Ca4SiBi (space group C2/c) | DFT (r2SCAN) | plasma energy ħω_p: 2.02 eV | square root of the mean-square Fermi velocity: 4.68 ×10⁵ m/s | ρ·λ: 64.6 ×10⁻¹⁶ Ω m² | minimum plasma frequency: 0.50 eV | maximum plasma frequency: 3.39 eV | product of resistivity and electron mean free path along the most favourable axis: 24.4 ×10⁻¹⁶ Ω m²
Ir1 Ti4 Zn1 (space group C2/m, no. 12) | DFT (r2SCAN) | unscreened Drude ħω_p: 2.82 eV | smallest eigenvalue of the unscreened plasma frequency tensor: 2.05 eV | energy of the lowest plasmon mode: 15.74 eV | percentage of solar radiation absorbed by an opaque slab: 41 % | fraction of daylight transmitted by a 10-nm-thick film: 17 % | spectral width of the indefinite-permittivity range: 0.00 eV
Cl1 In1 O4 Sb2 (space group P4/mmm, no. 123) | DFT (r2SCAN) | effective mass of conduction electrons within the a–b plane: 0.26 m_e | m$_{e}$* along c: 0.38 m_e
As4 Ni1 Pd3 Ti1 Zr2 (space group Pm, no. 6) | DFT (r2SCAN) | N_4d(E$_{F}$) of Zr in states/(eV·Zr atom): 0.22 | N_3d(E$_{F}$) of Ti in states/(eV·Ti atom): 0.37 | N_3d(E$_{F}$) of Ni in states/(eV·Ni atom): 0.14 | N_4d(E$_{F}$) of Pd in states/(eV·Pd atom): 0.076 | N_4s(E$_{F}$) of As in states/(eV·As atom): 0.004 | N_4p(E$_{F}$) of As in states/(eV·As atom): 0.066
Y2VO4(PO4) (space group I-4m2) | DFT (r2SCAN) | hole effective mass in the ab plane: 4.1 m_e | c-axis hole effective mass: 9.1 m_e
As2 P1 Zr3 (space group P-3m1, no. 164) | DFT (r2SCAN) | P 3p PDOS per atom integrated over occupied states: 3.8 | mean energy of the filled phosphorus 3p states measured from the Fermi level: -4.34 eV
Cs2Sc2Sb2S (space group I4/mmm) | hybrid DFT (HSE06) | calculated bandgap energy: 0.0 eV
Al2 Cu3 Ni1 (space group Cmmm, no. 65) | DFT (r2SCAN) | N(E$_{F}$): 0.34 per eV per atom
La5 Rh2 Sn1 (space group I4/mcm, no. 140) | DFT (r2SCAN) | total spin magnetization with SOC: 0.72 μB per formula unit
Nb14 Pt1 Sn1 (space group Cmmm, no. 65) | DFT (r2SCAN) | spectral width of the indefinite-permittivity range: 0.00 eV | interband ε$_{2}$ averaged over 800–2500 nm: 63
I5 Rb1 Tl4 (space group Immm, no. 71) | r2SCAN+rVV10 shifted to the HSE06 gap | long-wavelength refractive index: 2.23 | high-frequency dielectric constant: 4.99 | refractive index n (λ = 589 nm): 2.39 | long-wavelength refractive-index anisotropy: 0.016 | Δn at 589 nm: 0.030 | V-number: 10
Ba2CaCo2O6 (space group R-3m) | hybrid DFT (HSE06) | calculated direct gap E$_{g}$^dir: 3.56 eV
H3 Na1 O3 Zn1 (space group P4$_{2}$bc, no. 106) | DFT (r2SCAN) | bulk modulus: 41 GPa
FeRh2Ir (space group Cm) | DFT (r2SCAN) | distance between the nearest iron and rhodium atoms: 2.63 Å | distance between the nearest iron and iridium atoms: 2.65 Å | distance between the nearest rhodium and iridium atoms: 2.66 Å
ZrNbAs (space group Pnma) | DFT (r2SCAN) | interband ε$_{2}$ averaged over 800–2500 nm: 36
Ba2 Sb2 Zn1 (space group Cmc2$_{1}$, no. 36) | r2SCAN+rVV10 | a-axis electron effective mass: 0.22 m_e | m$_{e}$* along c: 0.40 m_e | m$_{e}$* along b: 0.54 m_e